Calculated properties

Ruddlesden-Popper strontium orthostannate (I4/mmm), substitutional fluorine impurity at the oxygen site, site 4e, (x, y, z) = (0, 0, 0.16), μ limit with the lowest defect E_form
functional: r2SCAN with HSE06 band edges
formation energy with Fermi level in mid gap: -0.03 eV

sodalite-type tetracalcium trialuminate, aluminum on the calcium site, optimal growth conditions for forming the defect
functional: r2SCAN with HSE06 band edges
formation energy with Fermi level in mid gap: -0.28 eV

monoclinic CdGeAsP (Cc), substitutional thulium impurity at the cadmium site, optimal growth conditions for forming the defect
functional: r2SCAN with HSE06 band edges
remark: further charges may be stable
formation energy with Fermi level in mid gap: 1.81 eV

3C-silicon carbide, hydrogen interstitial, optimal growth conditions for forming the defect
functional: r2SCAN with HSE06 band edges
formation energy with Fermi level in mid gap: 2.40 eV

bytízite (Cu3SbSe3), antimony on the copper site, Wyckoff 4c, x = 0.21, y = 0.25, z = 0.05, in the chemical potential limit that most favors the defect
functional: r2SCAN with HSE06 band edges
remark: further charges may be stable
formation energy with Fermi level in mid gap: 1.71 eV

ZnV2O6 (Pbcn), interstitial O, in the growth that favours it most
functional: r2SCAN with HSE06 band edges
remark: further charges may be stable
formation energy with Fermi level in mid gap: 3.45 eV

monoclinic GaBiCa2O6 (P21/c), hydrogen interstitial, in equilibrium with the host's decomposition products
functional: r2SCAN with HSE06 band edges
remark: further charges may be stable
formation energy with Fermi level in mid gap: 0.32 eV

monoclinic TeSe5 (C2), substitutional bromine impurity at the selenium site, Wyckoff 4c, x = 0.11, y = 0.61, z = 0.34, in the chemical potential limit that most favors the defect
functional: r2SCAN+rVV10 with HSE06 band edges
formation energy with Fermi level in mid gap: 1.63 eV